{"formula": "Ga3Ta", "case": "thin (100)-oriented layer, ~10 Å thick, outermost Ga replaced by Pd", "xc": "DFT-PBEsol", "density of electronic states g(E) within roughly 0.2 eV on either side of the Fermi level [states/eV per atom]": 0.729}